| Crystal | Symmetry | System | Theory | Unit-cell edge length c [Å] | Crystal density [g/cc] | Average nearest-neighbour interatomic distance [Å] | min. N–1NN distance [Å] | Longest N–neighbour distance in the first coordination sphere [Å] | Strain perpendicular to the (10-10) plane [%] |
|---|---|---|---|---|---|---|---|---|---|
| ZnSiN2 | P3m1 | -1% biaxial strain in the (10-10) plane | DFT (PBEsol) | 5.154 | 4.902 | 1.771 | 1.648 | 2.055 | 0.714 |